Calculated properties

| compound | case | theory | remark | log10(R_Ru(0001)/R_SiOCH) for uptake at 150 °C | log10(R_Ru(0001)/R_SiOCH) for uptake at 250 °C | log10(R_Ru(0001)/R_SiOCH) for uptake at 350 °C |
|---|---|---|---|---|---|---|
| bare Ru(0001) versus methylated amorphous SiO2 (a model of SiOCH), with 2.8 Si-CH3 and 1.4 OH per nm² | initial uptake of (2,4-dimethylpentadienyl)(ethylcyclopentadienyl)ruthenium after the inhibitor (dimethylamino)trimethylsilane (100 Pa; a full layer wherever it stays), precursor at 10 Pa | transition-state theory on r2SCAN+rVV10 (no better than guessing on published processes) | this method missed its lab check on sticking probabilities; first steps on ideal surfaces, not a film's selectivity; one patch of a glass that a learned potential made; the slab may have a lower form; this approach missed its lab check on selectivity; uptake on Ru(0001) may be too high; uptake on SiOCH is rough | 12.4 | 9.2 | 7.5 |